{"formula": "strontium bismuth indium oxide Sr2BiInO6", "sg": "P2_1/c", "xc": "DFT-r2SCAN", "ρ [g/cc]": 6.95, "E_compound − E_competing phases [meV/atom]": -27, "cohesive energy [eV atom⁻¹]": 4.69}
{"formula": "TiGeSi", "sg": "Cmcm", "case": "slab: large", "xc": "DFT-r2SCAN", "Ead of H using r²SCAN [eV]": -0.04}
{"formula": "CuBeGa2Si3BN8", "sg": "Pc", "xc": "DFT-HSE06", "atomic volume [Å³/atom]": 9.2}
{"formula": "Ca3BeCdAs2S2", "sg": "R-3m", "xc": "r2SCAN+rVV10", "ρ [g/cc]": 3.86, "E_compound − E_competing phases [meV/atom]": 50, "cohesive energy [eV atom⁻¹]": 4.16}
{"formula": "VMo7PdAu3", "sg": "C2/m", "xc": "DFT-r2SCAN", "net spin moment [Bohr magnetons per atom]": 0.00}
{"formula": "Ti4Co7Si4", "sg": "Fd-3m", "xc": "DFT-r2SCAN", "net spin moment [Bohr magnetons per atom]": 0.33}
{"formula": "zirconium tantalum carbide Zr3Ta3C", "sg": "Fd-3m", "xc": "DFT-PBEsol", "ΔHf [eV atom⁻¹]": -0.20}
{"formula": "yttrium zirconium tin antimonide Y3Zr2Sn2Sb", "sg": "P4/nmm", "case": "(001) slab", "xc": "DFT-r2SCAN", "E_vac − EF [eV]": 3.89}
{"formula": "Pd9Zn8Si2", "sg": "P4/mmm", "xc": "DFT-r2SCAN", "bulk elastic modulus [GPa]": 153}
{"formula": "nickel silicide Ni7Si", "sg": "P4/mmm", "xc": "DFT-r2SCAN", "remark": "the magnetic order is undecided", "largest local moment [μB]": 0.85, "Js [T]": 0.48, "spin polarization ratio at the Fermi energy (absolute value) [%]": 64, "magnetic energy difference ΔE = E_other − EFM (lowest-energy other order) [meV per magnetic atom]": 3}
{"formula": "Cd3I5", "sg": "P3m1", "xc": "r2SCAN+rVV10", "bulk elastic modulus [GPa]": 18}
{"formula": "Al2TeO6", "sg": "P-31m", "xc": "DFT-r2SCAN", "ρ [g/cc]": 5.53, "E_compound − E_competing phases [meV/atom]": 90, "cohesive energy [eV atom⁻¹]": 5.23}
{"formula": "ZnBe3O4", "sg": "I-42m", "xc": "DFT-HSE06", "calculated E_gap [eV]": 6.37}
{"formula": "beta-Sn", "sg": "I41/amd", "xc": "r2SCAN+rVV10", "ρ [g/cc]": 7.26, "cohesive energy [eV atom⁻¹]": 3.39, "DOS at the Fermi level [per eV per atom]": 0.429, "lab value": "density 7298 kg/m³ (β, white, 298 K), cohesive energy 301.3 kJ/mol, or 3.123 eV per atom (0 K)"}
{"formula": "yttrium nickel oxide Y2Ni2O7", "sg": "Fd-3m", "case": "(211) slab, no spin", "xc": "r2SCAN+U+rVV10", "γ_surf [J/m²]": 1.98}
{"formula": "Cd2GeAs4", "sg": "Pnma", "xc": "DFT-r2SCAN", "net spin moment [Bohr magnetons per atom]": 0.00}
{"formula": "sodium lithium magnesium telluride NaLi5MgTe4", "sg": "C2/c", "xc": "optB86b-vdW", "ΔHf [eV atom⁻¹]": -0.99}
{"formula": "MnCoPd2 intermetallic", "sg": "Fm-3m", "xc": "DFT-r2SCAN", "ρ [g/cc]": 9.48, "E_compound − E_competing phases [meV/atom]": 134, "cohesive energy [eV atom⁻¹]": 4.25, "DOS at the Fermi level [per eV per atom]": 0.29}
{"formula": "indium iridium oxide InIrO4", "sg": "Cmmm", "xc": "DFT-r2SCAN", "ρ [g/cc]": 8.64, "E_compound − E_competing phases [meV/atom]": 29, "cohesive energy [eV atom⁻¹]": 4.70}
{"formula": "Ni7Pt", "sg": "Fm-3m", "case": "(111) surface", "xc": "DFT-r2SCAN", "r2SCAN Ead(H2O) [eV]": -0.49, "r2SCAN Ead(NH3) [eV]": -0.95, "ΔEad(H2O) − ΔEad(NH3) from DFT with r²SCAN [eV]": 0.46}
{"formula": "Ba4Sr3IClF12", "sg": "P-6", "xc": "DFT-r2SCAN", "ρ [g/cc]": 5.03, "E_compound − E_competing phases [meV/atom]": 49, "cohesive energy [eV atom⁻¹]": 5.21}
{"formula": "indium titanium oxide In2Ti5O12", "sg": "C2/m", "xc": "DFT-HSE06", "calculated E_gap [eV]": 2.98}
{"formula": "orthorhombic SiS2", "case": "Al-on-Si substitution (AlSi)", "xc": "the study of a defect (r2SCAN+rVV10, against HSE06's band edges)", "mid-gap defect formation energy in the most favourable chemical-potential limit [eV]": 0.17}
{"formula": "monoclinic Li2TiO3", "case": "neutral vacancy on the O sublattice (VO), O-rich", "xc": "DFT-r2SCAN", "E_f [eV]": 6.21}